Computed values

## TiAuGa2 (Cmcm)
r²SCAN results
interband ε$_{2}$ at 3 eV: 19
interband ε$_{2}$ at 5 eV: 10

## ordered Rb$_{0.5}$Li$_{0.5}$PO$_{3}$ (Fdd2, orthorhombic)
r²SCAN results
CBM effective mass: 0.54 m_e

## C$_{9}$H$_{13}$N$_{5}$O$_{6}$ (P$\bar{1}$, triclinic)
r²SCAN+rVV10 results
mean atomic volume: 8.6 Å^3/atom

## ScCo$_{2}$Ga (P4/mmm, tetragonal)
r²SCAN results
magnetic moment: 0.00 Bohr magnetons per atom
measured: ScCo2Ga (Fm-3m): saturation moment per atom 0.125 μB (at 4.2 or 5 K)

## Ca$_{2}$Au$_{2}$Al (C2/c, monoclinic)
r²SCAN results
⟨q$_{Bader}$⟩(Ca): 1.40 e
⟨q$_{Bader}$⟩(Au): -1.82 e
⟨q$_{Bader}$⟩(Al): 0.85 e

## Rh2ZnGe (Fm-3m)
r²SCAN results
R at λ = 450 nm: 48 %
R at λ = 550 nm: 50 %
R at λ = 633 nm: 46 %
R at λ = 650 nm: 46 %

## Nd$_{3}$Si$_{2}$O$_{8}$Cl (Pnma, orthorhombic)
r²SCAN results
remark: 4f levels left out
dE_g/dP: 15.8 meV/GPa
calculated volumetric deformation potential of the energy gap: -1.86 eV
calculated logarithmic volume derivative of the minimum direct bandgap: -1.27 eV
bulk modulus under hydrostatic loading: 117 GPa

## Fr$_{4}$PoS (P4/mmm, tetragonal)
r²SCAN+rVV10 results
E(VB) − E(VB−1): 0.00 eV

## PtSnSe (P213)
r²SCAN results
G: 61.1 GPa
modulus of elasticity: 156 GPa
Poisson's ratio: 0.28
density ρ: 10.3 g/cm^3
bulk modulus under hydrostatic loading: 116 GPa
universal anisotropy index A^U: 0.12

## Hf$_{2}$TiAuN (P4/mmm, tetragonal)
r²SCAN results
product of resistivity and electron mean free path along the least favourable axis: 25.5 ×10⁻¹⁶ Ω m²

## Ni$_{5}$RhGa$_{2}$ (Pbam, orthorhombic)
r²SCAN results
DOS at E$_{F}$: 0.59 per eV per atom

## Ca$_{2}$Pt$_{4}$CuSn$_{3}$ (P$\bar{4}$m2, tetragonal)
r²SCAN results
colour parameter L*: 80
a* value: 1
b*: 12
chroma (C*$_{ab}$): 12